Computed values

crystal; space group; case; functional; remark; result
OH-terminated α-Al2O3(0001) with a bridging-OH coverage of 15.3 per nm²; -; "reaction O-H* + (O)2AlEt* → (O)3Al* + C2H6 (later ligand exchange; following O-H* + AlEt3 → O-AlEt2* + C2H6 and then O-H* + O-AlEt2* → (O)2AlEt* + C2H6; the grafted Al is bonded to one Al, two O and one OH of the surface), 1.37 nm² surface cell"; r²SCAN+rVV10; -; length of the new Al-O bond in the product 1.69 Å
bixbyite In2O3; -; Mo-on-In substitution, C2 site of the In sublattice, net charge +3, ignoring scattering by free electrons and holes; r²SCAN + T-matrix and Boltzmann transport; "this method missed its lab check on dopants that give free carriers; the defect's scattering is probably a little low"; "lattice thermal conductivity at 300 K (1e17 defects/cm³) 13.4 W/(m K); lattice thermal conductivity at 300 K (1e18 defects/cm³) 13.4 W/(m K); lattice thermal conductivity at 300 K (1e19 defects/cm³) 13.1 W/(m K); lattice thermal conductivity at 300 K (1e20 defects/cm³) 11.0 W/(m K); lattice thermal conductivity at 300 K (1e21 defects/cm³) 6.35 W/(m K)"
reaction of HF with In(OH)F(H2O)–NHIn(OH)2(H2O) (model compound for InN) that cleaves the In–N linkage in aqueous solution; -; pathway with the entering group first bound to the metal, at 1 M etchant with 3 more explicit waters; PBE0-D3(BJ)/SMD//B3LYP-D4; "this method missed its lab check; the metal has fewer neighbors than in many solids, so may react far more easily than its film; the metal may hold too few waters; ωB97M-V's barriers on metals are below measured ones; forms with a further bridge, which can be much lower, were left out"; "Gibbs energy barrier at 25 °C (largest rise from the reactants or any minimum reached first) 59.1 kJ/mol; log10 of the Eyring rate per bond in s⁻¹ (25 °C, 1 mol/L of etchant) 2.4"
amorphous In-Ga-Zn oxide (In:Ga:Zn = 2:3:1); -; O atom (bonded to 4 In at 2.07 to 2.33 Å), defect-free, quenched sample 1; r²SCAN with semicore states; "such values missed their lab check; a learned potential made the glass"; quadrupole coupling C_Q of ¹⁷O -2.35 MHz
elementary step NHNH* → 2NH* on the Ru(10-15) surface; -; -; r²SCAN+rVV10//rev-vdW-DF2; the same calculation in rev-vdW-DF2 missed its lab check; "activation barrier from the adsorbed reactant 0.74 eV; energy of the transition state relative to the gas-phase reactant -2.75 eV"
ordered inverse spinel Zn2SnO4; P4_122; Al interstitial, optimal growth conditions for doping, Al at -4.29 eV on a chemical-potential scale where the pure element is 0; r²SCAN with HSE06 band edges; "a lower state may be missing; the guest may have taken a host atom's site; not checked against measurements"; "formation energy with Fermi level at valence band top (charge +3) -5.61 eV; formation energy with Fermi level in mid gap -0.70 eV"
F-covered Si(100) at 6.8 F atoms/nm², starting from the clean p(2×2) buckled-dimer surface; -; reaction F(g) → F(surface), 1.18 nm² surface cell; rev-vdW-DF2//r²SCAN+rVV10; r2SCAN+rVV10 missed its lab check on metals; mean reaction energy (from zero up to this coverage) -5.77 eV
clean (0001) surface of hexagonal La2O3; -; "surface O atom (bonded to 4 La; 0.7 Å below the adsorbate-free surface's top heavy atom) beside reacted MeOH (split into CH3O (on La) and H (on La and O)), surface coverage 0.83 nm⁻²"; r²SCAN on r²SCAN+rVV10 geometries; other products may be lower; Bader charge of O (ground state) -1.36 e
AsBr + Cl channel of gas-phase AsClBr dissociation; -; -; B2GP-PLYP-D3(BJ)//ωB97X-D3(BJ); not checked against measurements; bond dissociation energy at 0 K 3.07 eV
InGaZnO4 in the amorphous state; -; In atom (bonded to 5 O at 2.07 to 2.24 Å), sample 3, generated by quenching, no defect introduced; r²SCAN with semicore states; "such values missed their lab check, which had only other elements; a learned potential made the glass"; quadrupole coupling C_Q of ¹¹⁵In 304 MHz
reaction Co(acac)3* → Co(acac)2* + acac* on Co/Si-terminated CoSi(100); -; acac: acetylacetonate; rev-vdW-DF2; "this method missed its lab check; no saddle, and the path may rise further"; "energy of the proposed path's top above the adsorbed reactant 0.87 eV; energy of the proposed path's top relative to the gas-phase reactant -1.29 eV"
metathesis reaction SiHCl3 + Al(CH3)3 → SiHCl2CH3 + Al(CH3)2Cl in the gas phase; -; -; ωB97X-D3(BJ); -; "activation entropy at 298 K and 1 bar (from separated reactants, singlet path) -188.3 J/(mol K); zero-point contribution to the activation enthalpy (from separated reactants, singlet path) 8.8 kJ/mol"
Fe single atom + 2 V_S (adjacent, both top layer) in free-standing 1H-WS2 monolayer; -; -; rev-vdW-DF2 on r²SCAN+rVV10 geometries; not checked against measurements; "barrier to pass through the sheet from where it lands (from above) 3.30 eV; barrier to pass through the sheet from where it lands (from below) 1.49 eV"
reaction Al(C2H5)(acac)* → Al(acac)* + C2H5* on Al/Ni-terminated NiAl(110); -; acac: acetylacetonate; r²SCAN+rVV10//rev-vdW-DF2; this method puts whole depositions too far uphill; reaction energy (each species adsorbed separately) 0.59 eV
a-In–Ga–Zn–O with cation ratio In:Ga:Zn = 1:1:4; -; "O atom (bonded to 1 Ga and 2 Zn; to 1 In, 1 Ga and 2 Zn without the defect; 3.85 Å from the defect) at an O vacancy holding two H (charge +2; as one H on metal and a hydroxyl; the missing O was bonded to 4 Zn; nearest metals Zn at 2.0 Å, Zn at 2.3 Å, Zn at 2.3 Å, Zn at 2.3 Å and Zn at 3.5 Å)"; r2SCAN meta-GGA; "not checked against measurements; a learned potential made the glass; without the cell's charged background, about 0.2 eV higher per unit of positive charge; with the core hole its sign may differ"; "initial-state O 1s binding-energy shift (relative to its element's mean in the defect-free film) -0.42 eV; initial-state O 1s binding-energy shift (relative to the same atom without the defect) -0.17 eV"
aqueous oxidation of the Si-Si bond of Si(AsH2)(SiH3)(OH)-SiH3 (a cluster model of silicon with arsenic) by H2O2; -; microsolvated by 3 additional H2O, c(etchant) = 1 mol/L, oxidation in multiple steps; ωB97M-V/SMD//B3LYP-D4; this method missed its lab check; "electronic energy of the reactant complex relative to the separated reactants -37.6 kJ/mol; electronic energy of the first transition state relative to the separated reactants (Si-O forms and H transfer) 18.4 kJ/mol; electronic energy of the intermediate relative to the separated reactants (adduct) 15.3 kJ/mol; electronic energy of the second transition state relative to the separated reactants (Si-O forms, Si-Si breaks, O-O breaks and H transfer) 50.0 kJ/mol; electronic energy of the product complex relative to the separated reactants -569.2 kJ/mol"